clean Si(001)-2×1, strained by −1.5% in its plane, reaction PH3(g) → PH2* + H* (dissociative adsorption) at the two atoms of one dimer (bare Si and bare Si), 2.29 nm² cell / r²SCAN+rVV10 / zero-point correction to the activation barrier (from the adsorbed state) -0.10 eV / zero-point correction to the transition-state energy (relative to the separated reactants) 0.00 eV / zero-point correction to the adsorption energy before reaction 0.10 eV / zero-point correction to the reaction energy (from the separated reactants to the product) 0.06 eV
α-cristobalite SiO2(101) with 4.9 single silanols per nm², reaction O-SiH(NMe2)2* + NH2 → O-Si(NMe2)2* + NH3 (hydrogen abstraction by a radical; following O-H* + SiH(NMe2)3 → O-SiH(NMe2)2* + HNMe2; the grafted Si is bonded to one O of the surface), 1.63 nm² cell / r²SCAN+rVV10 / zero-point correction to the activation barrier (from the adsorbed state) -0.02 eV / zero-point correction to the transition-state energy (relative to the separated reactants) 0.07 eV / zero-point correction to the reaction energy (from the separated reactants to the separated products) 0.16 eV
hydrogen-terminated germanium (110) with one Ge-H bond per top-layer atom, etch step (*Ge)(*GeH)2GeH + H2O(g) → (*Ge)(*GeH)2Ge(OH) + H2(g) (H2O replacing H), cell area 1.36 nm² / r²SCAN+rVV10 / zero-point correction to the activation barrier (from the adsorbed state) -0.10 eV / zero-point correction to the transition-state energy (relative to the separated reactants) -0.07 eV / zero-point correction to the adsorption energy before reaction 0.03 eV / zero-point correction to the reaction energy (from the separated reactants to the separated products) -0.15 eV
aminated monoclinic HfO2(001) surface carrying 3.8 μ-NH2 and 3.8 μ-OH groups per nm², etch step *Hf + *NH2 + HCl(g) + H2O(g) → *Hf-Cl + H2O(g) + NH3(g) (HCl turning NH2 into NH3, with H2O as the proton's relay), 1.06 nm² supercell / r²SCAN+rVV10 (remark: the surface is metastable, as it has a lower form) / zero-point correction to the activation barrier (from the adsorbed state) -0.03 eV / zero-point correction to the transition-state energy (relative to the separated reactants) 0.13 eV / zero-point correction to the co-adsorption energy of both molecules before reaction 0.16 eV / zero-point correction to the reaction energy (from the separated reactants to the separated products) 0.04 eV
bare (2×1) surface of three epitaxial Ge layers on Si(001), reaction SiHCl3(g) → SiHCl2* + Cl* (dissociative adsorption; the two halves go to the two atoms of one dimer) at whichever two nearby dimer atoms give the lowest path (bare Ge and bare Ge), 2.36 nm² supercell / r²SCAN+rVV10 / zero-point correction to the activation barrier (from the adsorbed state) -0.02 eV / zero-point correction to the transition-state energy (relative to the separated reactants) -0.01 eV / zero-point correction to the adsorption energy before reaction 0.01 eV / zero-point correction to the reaction energy (from the separated reactants to the product) 0.01 eV
clean GaAs(001)-c(4×4)β surface, reaction Ga(C2H5)3(g) → Ga(C2H5)2* + C2H5* (dissociative adsorption) at the two atoms of one dimer (bare As and bare As), central member of a block of dimers, supercell area 1.28 nm² / r²SCAN+rVV10 / zero-point correction to the activation barrier (from the adsorbed state) 0.01 eV / zero-point correction to the transition-state energy (relative to the separated reactants) 0.02 eV / zero-point correction to the adsorption energy before reaction 0.01 eV / zero-point correction to the reaction energy (from the separated reactants to the product) 0.05 eV
hydroxylated alpha-Al2O3 (0001) surface with 15.3 bridging OH groups per square nanometre, reaction O-H* + (O)2AlMe* → (O)3Al* + CH4 (later ligand exchange; following O-H* + AlMe3 → O-AlMe2* + CH4 and then O-H* + O-AlMe2* → (O)2AlMe* + CH4; the grafted Al is bonded to one Al, two O and one OH of the surface), 1.37 nm² supercell / r²SCAN+rVV10 / zero-point correction to the activation barrier -0.10 eV / zero-point correction to the reaction energy (to the separated products) -0.05 eV
amorphous Si3N4 with 4.3 NH2 and 4.3 NH per nm², etch step (*N)3Si(NH2) + HF(g) → (*N)2SiF(NH2) + *NH (HF breaking the Si-N back bond), at the Si that starts bonded to N at 1.72, N at 1.75, N at 1.77 and N at 1.77 Å, whose 1.77 Å bond breaks, 1.16 nm² cell / r²SCAN+rVV10 (remark: one patch of a glass that a learned potential made; one site of one small amorphous model; the saddle covers only a later part of the step; the surface is metastable, as it has a lower form) / zero-point correction to the activation barrier (from the adsorbed state) 0.03 eV / zero-point correction to the transition-state energy (relative to the separated reactants) 0.12 eV